{"formula": "zircon-type hafnium(IV) silicate", "case": "B_{Si}, charge +1, spin 1, about C2v symmetry, nucleus: Hf with 8 O at 2.05 to 2.32 Å, 2.32 Å from the atom with the most spin, mean of 2 alike", "xc": "HSE06 hybrid DFT", "remark": "a lower, rearranged state exists; the isotropic part lacks core polarization", "isotropic hyperfine coupling constant of ¹⁷⁷Hf [MHz]": -5.44, "axial hyperfine constant b of hafnium-177 with A∥ = a + 2b [MHz]": -0.35}
{"formula": "monoclinic hafnium(IV) oxide", "case": "Cu_{Hf}, charge -1, spin 1, about C1 symmetry, nucleus: Cu with 6 O at 1.92 to 2.31 Å, part of the defect and with the most spin", "xc": "DD-PBE0 on HSE06 geometries", "remark": "not checked against measurements; the ground state is unsure", "copper-63 quadrupolar coupling constant [MHz]": -10.8}
{"formula": "Ru(0001)-(2×2)-O (0.25 ML, hcp sites)", "case": "reaction aniline → NHPh* + H* (by N-H scission, with the H going to the surface's O), lateral cell area 1.01 nm², under 10 Pa of gas", "xc": "transition-state theory on rev-vdW-DF2//r2SCAN+rVV10", "remark": "this method missed its lab check on sticking probabilities; the product can fall back, so it assumes a further step that takes 1 s; the saddle may be that of another motion; with estimated vibrations", "log10 of the net rate per site in s⁻¹ at 150 °C, ignoring competing reactions": -7.4, "log10 of the net rate per site in s⁻¹ at 250 °C, ignoring competing reactions": -6.3, "log10 of the net rate per site in s⁻¹ at 350 °C, ignoring competing reactions": -7.2, "log10 of the net rate per site in s⁻¹ at 450 °C, ignoring competing reactions": -8.2}
{"formula": "cubic AlSc", "sg": "Pm-3m", "case": "atomic site-swapping disorder, LRO parameter 0.75, ordered = 1, random = 0", "xc": "GGA-PBEsol", "remark": "run without spin, though such a defect may be magnetic", "density of states at the Fermi level [states/(eV atom)]": 0.77, "per-atom energy increase over the pristine crystal [eV atom⁻¹]": 0.094}
{"formula": "cubic nickel monoaluminide (NiAl)", "sg": "Pm-3m", "case": "N hopping between interstitial positions, p(NH3) = p(H2) = 1 bar, assuming a dilute solution and no compound formation", "xc": "PBEsol + harmonic transition-state theory on rescaled r2SCAN geometries and vibrations", "remark": "not checked against measurements", "log10 permeability in atoms/(m·s) at 100 °C": -12.1, "log10 permeability in atoms/(m·s) at 400 °C": 3.9, "log10 permeability in atoms/(m·s) at 800 °C": 11.5}
{"formula": "orthorhombic AgCa", "sg": "Cmcm", "case": "monocrystalline, zero surface specularity, mean over crystallographic orientations", "xc": "PBEsol + a Boltzmann size-effect model", "remark": "not checked against measurements; its bulk resistivity comes from a calculation that missed its lab check", "resistivity of a 5 nm wide square wire at 295 K [μΩ-cm]": 41.8, "resistivity of a 10 nm wide square wire at 295 K [μΩ-cm]": 26.5, "resistivity of a 20 nm wide square wire at 295 K [μΩ-cm]": 18.7, "resistivity of a 50 nm wide square wire at 295 K [μΩ-cm]": 14.0}
{"formula": "oxygen vacancy (V_O) in amorphous indium gallium zinc oxide with In:Ga:Zn = 1:3:2", "case": "N = 168 atoms, sample 6", "xc": "DD-PBE0", "remark": "a learned potential made the glass; not checked against measurements", "long-range migration barrier from the lowest-energy site, charge state +2 [eV]": 1.73}
{"formula": "α-cristobalite SiO2(101) with 4.9 single silanols per nm²", "case": "etch step (*O)2SiF2 + MeOH(g) → (*O)SiF2(OCH3) + *OH (MeOH breaking the Si-O back bond; once the site has reacted with 1 HF), 1.63 nm² cell", "xc": "r2SCAN+rVV10", "Si-O distance at the transition state (a bond that the reaction forms) [Å]": 1.72, "O-H distance at the transition state (a bond that the reaction forms) [Å]": 1.23, "oxygen–hydrogen separation in the transition state for the bond that breaks [Å]": 1.20, "silicon–oxygen separation in the transition state for the bond that breaks [Å]": 1.87, "lower limit of the transition-state imaginary vibrational frequency [cm-1]": 1058}